DFT results

At the transition-state theory on ωB97M-V//r2SCAN+rVV10 level, the reaction OH* + tBuOH → OtBu* + H2O (surface group's replacement) on hydroxylated β-Ga2O3(010), with 5.8 terminal OH and 5.8 bridging OH per nm² (1.37 nm² cell) (remark: not checked against measurements; the barrier may be largely the molecule's release from another site) shows a log10 k (s⁻¹) for barrier crossing from the adsorbed state, 100 °C of 1.0, a log10 k (s⁻¹) for barrier crossing from the adsorbed state, 200 °C of 3.5, a log10 k (s⁻¹) for barrier crossing from the adsorbed state, 300 °C of 5.0 and a log10 k (s⁻¹) for barrier crossing from the adsorbed state, 400 °C of 6.2. At the transition-state theory on r2SCAN+rVV10 level, the reaction O-H* + Si2Cl6 → O-Si(SiCl3)Cl2* + HCl (first ligand exchange; SiCl3 = trichlorosilyl) on OH-terminated anatase TiO₂(001) with 4.7 terminal OH groups per nm² (slab model with a 1.28 nm² lateral cell) (remark: this method missed its lab check on barriers; other bonds change too; the saddle may be that of another motion) shows a log k (base 10, s⁻¹) relative to an intermediate as the starting state, T = 300 °C of 8.3 and a log k (base 10, s⁻¹) relative to an intermediate as the starting state, T = 400 °C of 9.0. According to transition-state theory on rev-vdW-DF2//r2SCAN+rVV10, the etch step (*O)2SiF(OH) + HF(g) + NH3(g) → (*O)2SiF2 + H2O(g) + NH3(g) (HF replacing OH, with NH3 as the proton's relay) on α-quartz SiO₂(0001) surface with 9.7 geminal OH groups per nm² (simulation box with 1.44 nm² in-plane area) (remark: r2SCAN+rVV10 missed its lab check on barriers; a higher saddle may lie on the way; a proton is already shared or passed in the adsorbed state; the products lie above the transition state; the saddle covers only a later part of the step; the saddle may be that of another motion) has a log₁₀ of the surface reaction rate constant k (s⁻¹) from the adsorbed state at 25 °C of -0.1 and a log₁₀ of the surface reaction rate constant k (s⁻¹) from the adsorbed state at 250 °C of 6.1. At the transition-state theory on rev-vdW-DF2//r2SCAN+rVV10 level, the reaction WF5* → WF4* + F* (further dissociation; following WF6 → WF5* + F*; the grafted W is bonded to three Rh of the surface) on clean Rh(111) (slab model with a 0.99 nm² lateral cell) (remark: not checked against measurements; its electronic state is in doubt; r2SCAN+rVV10's magnetism here may be an artefact) shows a log10 of the rate constant in s⁻¹ at 100 °C of 6.8, a log10 of the rate constant in s⁻¹ at 200 °C of 8.0, a log10 of the rate constant in s⁻¹ at 300 °C of 8.8 and a log10 of the rate constant in s⁻¹ at 400 °C of 9.4. According to transition-state theory on HSE06-D3(BJ)//r2SCAN+rVV10, the reaction SiH3(NiPr2) → SiH3* + NiPr2* (dissociative adsorption) on InP(110) surface, no adsorbates or surface termination groups (slab model with a 1.47 nm² lateral cell) (remark: r2SCAN+rVV10 missed its lab check on barriers; a lower path may exist) has a log10 k (s⁻¹) for barrier crossing from the adsorbed state, 100 °C of -3.2, a log10 k (s⁻¹) for barrier crossing from the adsorbed state, 200 °C of 0.1, a log10 k (s⁻¹) for barrier crossing from the adsorbed state, 300 °C of 2.3 and a log10 k (s⁻¹) for barrier crossing from the adsorbed state, 400 °C of 3.8. According to transition-state theory on r2SCAN+rVV10, the reaction O-H* + AlCl3 → O-AlCl2* + HCl (first ligand exchange) on chlorinated α-Al₂O₃(0001) bearing 5.1 nm⁻² terminal Cl and 5.1 nm⁻² bridging OH (simulation box cross-sectional area: 1.37 nm2) (remark: this method missed its lab check on barriers; a higher saddle may lie on the way) has a log10 k for the surface reaction of the adsorbed reactant (k in s⁻¹, 300 °C) of -3.5 and a log10 k for the surface reaction of the adsorbed reactant (k in s⁻¹, 400 °C) of -1.3. According to transition-state theory on rev-vdW-DF2//r2SCAN+rVV10, the reaction Ge-H* + AlCl3 → Ge-AlCl2* + HCl (ligand exchange on a hydrogen-ended surface) on 2×1-reconstructed Ge(100) with each dimer atom terminated by one H (slab model with a 1.28 nm² lateral cell) (remark: not checked against measurements; a higher saddle may lie on the way; other bonds change too; the products lie above the transition state) has a log10 k (s⁻¹) for barrier crossing from the adsorbed state, 300 °C of 3.0 and a log10 k (s⁻¹) for barrier crossing from the adsorbed state, 400 °C of 4.5. At the transition-state theory on ωB97M-V//r2SCAN+rVV10 level, the ligand transfer F* + AlCl(CH3)2 → Cl* + AlF(CH3)2, which hands Cl to the added Zn atom (originally bonded to 5 F) on ZnF2(110) with one added ZnF2 unit (1.65 nm² cell) (remark: r2SCAN+rVV10 missed its lab check on barriers; a higher saddle may lie on the way; the products lie above the transition state) shows a log10 k (k in s⁻¹) at 150 °C, starting from the adsorbed state of 9.8, a log10 k (k in s⁻¹) at 250 °C, starting from the adsorbed state of 10.5 and a log10 k (k in s⁻¹) at 350 °C, starting from the adsorbed state of 11.0. At the transition-state theory on r2SCAN+rVV10 level, the reaction GaCH3(g) + H* → GaH(CH3)* (insertion in a surface bond) at a surface Si atom on H-covered Si(111) (1.15 nm² cell) (remark: not checked against measurements) shows a log10 k (s⁻¹) for barrier crossing from the adsorbed state, 800 °C of 10.0. According to transition-state theory on RPBE//r2SCAN+rVV10, the reaction Pb (adatom) + Ge (top layer) → Pb (top layer) + Ge (adatom) (an adatom's exchange into the top layer) on clean germanium (001) surface with a 2×1 reconstruction (slab model with a 2.56 nm² lateral cell) (remark: not checked against measurements) has a log10 of the rate constant in s⁻¹ at 300 °C of 1.6, a log10 of the rate constant in s⁻¹ at 400 °C of 3.2 and a log10 of the rate constant in s⁻¹ at 500 °C of 4.4. According to transition-state theory on RPBE//r2SCAN+rVV10, the reaction NH2* → NH* + H* (ligand's decomposition on a metal; following NH3 → NH2* + H) on clean Cu(111) (slab model with a 0.88 nm² lateral cell) (remark: not checked against measurements) has a log10 of the rate constant in s⁻¹ at 100 °C of -5.9, a log10 of the rate constant in s⁻¹ at 200 °C of -1.9, a log10 of the rate constant in s⁻¹ at 300 °C of 0.7 and a log10 of the rate constant in s⁻¹ at 400 °C of 2.5. According to transition-state theory on rev-vdW-DF2//r2SCAN+rVV10, the etch step *RuCl3 + *Cl → RuCl4(g) (the Ru is an adatom, and takes Cl from the terrace) on Cl-covered Ru(101̄0) (1.1 Cl atoms per nm² on the terrace) (periodic surface cell, 0.92 nm² in area) (remark: not checked against measurements; its electronic state is in doubt; r2SCAN+rVV10's magnetism here may be an artefact; the products lie above the transition state) has a log10 of the rate constant for crossing the barrier (in s⁻¹) at 25 °C of 2.4, a log10 of the rate constant for crossing the barrier (in s⁻¹) at 250 °C of 6.8 and a log10 of the rate constant for crossing the barrier (in s⁻¹) at 600 °C of 9.2. At the transition-state theory on r2SCAN+rVV10 level, the reaction AlMe2(OiPr) → AlMe(OiPr)* + Me* (dissociative adsorption) on pristine wurtzite ZnO(101̄0) (slab model with a 1.34 nm² lateral cell) (remark: this method missed its lab check on barriers) shows a log10 k (s⁻¹) for barrier crossing from the adsorbed state, 100 °C of 9.1, a log10 k (s⁻¹) for barrier crossing from the adsorbed state, 200 °C of 9.7, a log10 k (s⁻¹) for barrier crossing from the adsorbed state, 300 °C of 10.2 and a log10 k (s⁻¹) for barrier crossing from the adsorbed state, 400 °C of 10.5. According to transition-state theory on RPBE//r2SCAN+rVV10, the reaction GaCl3(g) → GaCl2* + Cl* (dissociative adsorption; GaCl2 goes to the Sb atom and Cl to the Ga atom) at two bonded surface atoms (bare Ga and bare Sb) on clean (110) face of GaSb (slab model with a 1.58 nm² lateral cell) (remark: r2SCAN+rVV10 missed its lab check on barriers) has a log10 k (s⁻¹) for barrier crossing from the adsorbed state, 400 °C of 8.1, a log10 k (s⁻¹) for barrier crossing from the adsorbed state, 550 °C of 9.0 and a log10 k (s⁻¹) for barrier crossing from the adsorbed state, 700 °C of 9.6. According to transition-state theory on r2SCAN+rVV10, the reaction Si-N-H* + WF6 → Si-N-WF5* + HF (next cycle's ligand exchange; following N-H* + SiCl4 → N-SiCl3* + HCl and then N-SiCl3* + NH3 → N-SiCl2(NH2)* + HCl and then N-SiCl2(NH2)* + NH3 → N-SiCl(NH2)2* + HCl and then N-SiCl(NH2)2* + NH3 → N-Si(NH2)3* + HCl; the grafted Si is bonded to one NH of the surface) on β-Si₃N₄(0001) terminated with 6.0 NH₂ and 6.0 NH groups per nm² (simulation box cross-sectional area: 1.50 nm2) (remark: this method missed its lab check on barriers) has a log10 k for the surface reaction of the adsorbed reactant (k in s⁻¹, 400 °C) of 5.4. At the transition-state theory on HSE06-D3(BJ)//r2SCAN+rVV10 level, the reaction GeH2C4H9* → GeH3* + CH2C(CH3)2(g) (β-hydride elimination; the group's β H atom goes to the Ge atom that bore the alkyl) at the two atoms of one dimer (Ge-GeH2C4H9 and Ge-H) on otherwise H-covered Si(001)-2×1, with its top layer of Ge (simulation box cross-sectional area: 2.36 nm2) (remark: not checked against measurements) shows a log₁₀(k/s⁻¹) for barrier crossing at 400 °C of -11.1, a log₁₀(k/s⁻¹) for barrier crossing at 600 °C of -5.5, a log₁₀(k/s⁻¹) for barrier crossing at 800 °C of -1.9 and a log₁₀(k/s⁻¹) for barrier crossing at 1000 °C of 0.6.